DFT results

FrHClBr in Pm, neutral Fr vacancy, 32-atom cell, from the pure elements | r²SCAN | energy of formation: 5.35 eV
BaPd2SnSb in P4/nmm, neutral Ba vacancy, 30-atom cell, from the pure elements | optB88-vdW (remark: doubtful: it includes the strain energy of another functional's geometry) | energy of formation: 3.52 eV
IrCuIn$_4$ in No. 123, neutral missing copper atom (v$_{Cu}$), 24-atom cell, chemical potentials of the pure elements | GGA-PBEsol | energy of formation: 0.33 eV
Ta$_2$InSe$_2$S$_2$ in No. 8, neutral antisite selenium on the indium sublattice (Se$_{In}$), 35-atom cell, chemical potentials of the pure elements | vdW-DF-C09 (remark: doubtful: it includes the strain energy of another functional's geometry) | energy of formation: 0.86 eV
PdIn in No. 191, neutral interstitial palladium (Pd$_{i}$), supercell size: 36 atoms, chemical potential limit: In-rich | PET-OMat-S (machine-learned potential) | energy of formation: 1.17 eV
TaW3S7Se in Pm, neutral W vacancy (next to 4 S and 2 Se), 24-atom cell, from the pure elements | HSE06+D3(BJ) (remark: doubtful: it includes the strain energy of another functional's geometry) | energy of formation: 6.30 eV
fcc Rh, neutral vacancy (v$_{Rh}$), 27-atom cell, chemical potentials of the pure elements | MEAM (force field) | energy of formation: 2.70 eV; vs measured: Rh (Fm-3m): vacancy formation energy 1.71 eV
Ga$_7$P$_3$AsSb$_3$ in No. 1, neutral missing phosphorus atom (v$_{P}$) (site 1 of 3), 42-atom cell, chemical potentials of the pure elements | r2SCAN+D4 (remark: doubtful: it includes the strain energy of another functional's geometry) | energy of formation: 3.52 eV
Mo$_8$P$_5$ in No. 6, neutral missing phosphorus atom (v$_{P}$) (site 3 of 5), supercell size: 26 atoms, chemical potential limit: Mo-rich | r2SCAN+SOC (remark: doubtful: it includes the strain energy of another functional's geometry) | energy of formation: 1.71 eV
MgMoF5 in C2/c, neutral Mg-on-Mo antisite, 28-atom cell, from the pure elements | HSE (remark: not the ground state; doubtful: it includes the strain energy of another functional's geometry) | energy of formation: -3.41 eV
ordered Cs$_{2.5}$K$_{0.5}$Bi in No. 187, neutral antisite potassium on the cesium sublattice (K$_{Cs}$) (next to 3 Bi and 6 Cs), 32-atom cell, chemical potentials of the pure elements | LDA (remark: doubtful: it includes the strain energy of another functional's geometry) | energy of formation: 0.13 eV
NbW$_2$MoS$_8$ in No. 25, neutral missing tungsten atom (v$_{W}$) (site 1 of 2), 24-atom cell, chemical potentials of the pure elements | rev-vdW-DF2 | energy of formation: 6.17 eV
Ti$_2$S$_3$ in No. 163, neutral missing titanium atom (v$_{Ti}$) (site 3 of 3), supercell size: 40 atoms, chemical potential limit: Ti-rich | r²SCAN | energy of formation: 3.67 eV
SiGe in Pmmn, neutral Si-on-Ge antisite, 32-atom cell, Ge-rich | r2SCAN+rVV10 (remark: doubtful: it includes the strain energy of another functional's geometry) | energy of formation: -0.05 eV
Ca3Mg2Ag in C2/m, neutral Mg-on-Ca antisite (next to 3 Ag, 6 Ca and 5 Mg), 36-atom cell, from the pure elements | HSE (remark: doubtful: it includes the strain energy of another functional's geometry) | energy of formation: 0.23 eV
Nb$_6$Mn$_3$O$_{11}$ in No. 164, neutral missing manganese atom (v$_{Mn}$) (6-fold site), 40-atom cell, chemical potentials of the pure elements | r2SCAN+rVV10 (remark: not the ground state; doubtful: it includes the strain energy of another functional's geometry) | energy of formation: 1.47 eV
La4SnSbSe2 in P2/m, neutral La vacancy (next to 1 Sb, 3 Se and 2 Sn), 32-atom cell, from the pure elements | GGA-PBEsol | energy of formation: 3.88 eV
Pd$_3$CuO$_6$ in No. 146, neutral hydrogen interstitial (H$_{i}$), 40-atom cell, chemical potentials of the pure elements | BEEF-vdW (remark: doubtful: it includes the strain energy of another functional's geometry) | energy of formation: 0.06 eV
Pb7Bi4Se13 in P-1, neutral Cu interstitial, 48-atom cell, from the pure elements | r2SCAN+rVV10 (remark: doubtful: it includes the strain energy of another functional's geometry) | energy of formation: 1.05 eV
Mg3Pt2PdGa3 in P31m, neutral Pt vacancy, 27-atom cell, from the pure elements | HSE (remark: doubtful: it includes the strain energy of another functional's geometry) | energy of formation: 2.24 eV
PdCs<sub>2</sub>I<sub>2</sub>Br<sub>4</sub> in I4/mmm, neutral antisite iodine on the palladium sublattice, supercell size: 36 atoms, reference: pure elements | SevenNet-0 (machine-learned potential) | energy of formation: 1.14 eV
Rb$_2$TeO$_4$ in No. 139, neutral argon interstitial (Ar$_{i}$), 35-atom cell, chemical potentials of the pure elements | r2SCAN+D3(BJ) | energy of formation: 3.40 eV
Ti$_3$VC$_2$P$_2$ in No. 156, neutral missing carbon atom (Va$_{C}$) (next to 6 Ti), 32-atom cell, chemical potentials of the pure elements | SCAN+rVV10 (remark: doubtful: it includes the strain energy of another functional's geometry) | energy of formation: 2.70 eV
ordered Ga$_{0.5}$Al$_{0.5}$P in No. 25, neutral antisite aluminum on the gallium sublattice (Al$_{Ga}$) (site 2 of 2), 48-atom cell, chemical potentials of the pure elements | AM05 (remark: doubtful: it includes the strain energy of another functional's geometry) | energy of formation: -0.22 eV